{"formula": "In2GaAs2Sb", "sg": "Imm2", "case": "(010)-oriented surface, slab thickness = 6.5 Å", "xc": "SCAN", "remark": "doubtful: it includes the strain energy of another functional's geometry", "surface energy [J m⁻²]": 0.6}
{"formula": "copper aluminum dioxide (CuAlO2)", "sg": "Pna21", "case": "(100)-oriented surface, slab thickness = 13.0 Å", "xc": "DFT (PBEsol)", "surface energy [J m⁻²]": 1.1}
{"formula": "ordered ZnS0.5Se0.5", "sg": "Cm", "case": "(010)-oriented surface, slab thickness = 7.8 Å", "xc": "PET-OMAD-S (machine-learned potential)", "surface energy [J m⁻²]": 0.4}
{"formula": "AlCu", "sg": "R-3m", "case": "(11-20)-oriented surface, slab thickness = 4.2 Å", "xc": "vdW-DF", "surface energy [J m⁻²]": 1.2}
{"formula": "ordered PbS0.5Se0.5", "sg": "P4/nmm", "case": "(100)-oriented surface, slab thickness = 8.6 Å", "xc": "DFT (PBE)", "remark": "doubtful: it includes the strain energy of another functional's geometry", "surface energy [J m⁻²]": 0.2}
{"formula": "lutetium(III) nitride (LuN)", "sg": "Fm-3m", "case": "(110)-oriented surface, slab thickness = 10.1 Å", "xc": "RPBE", "surface energy [J m⁻²]": 2.4}
{"formula": "orthorhombic CrVO4", "sg": "Cmcm", "case": "(110) surface, 9.2 Å film", "xc": "DFT (PBE)", "remark": "doubtful: it includes the strain energy of another functional's geometry", "surface energy [J m⁻²]": 1.4}
{"formula": "InGaO3", "sg": "R-3", "case": "(10-11)-oriented surface, slab thickness = 8.6 Å", "xc": "DFT (PBEsol)", "surface energy [J m⁻²]": 1.6}
{"formula": "lithium zinc phosphide (LiZnP)", "sg": "F-43m", "case": "(110)-oriented surface, slab thickness = 14.2 Å", "xc": "r²SCAN+D3(BJ)", "surface energy [J m⁻²]": 0.9}
{"formula": "titanium (Ti)", "sg": "P6/mmm", "case": "(10-10)-oriented surface, slab thickness = 10.6 Å", "xc": "DFT (PBE)", "surface energy [J m⁻²]": 2.4, "experimental value": "Ti (phase not stated): mean surface energy = 1.69 J/m² (at melting point)"}
{"formula": "In3P2As", "sg": "P3m1", "case": "(11-20)-oriented surface, slab thickness = 4.2 Å", "xc": "DFT (PBE)", "remark": "doubtful: it includes the strain energy of another functional's geometry", "surface energy [J m⁻²]": 0.4}
{"formula": "strontium boride (SrB6)", "sg": "Pm-3m", "case": "(110)-oriented surface, slab thickness = 14.8 Å", "xc": "DFT (r2SCAN)", "surface energy [J m⁻²]": 3.0}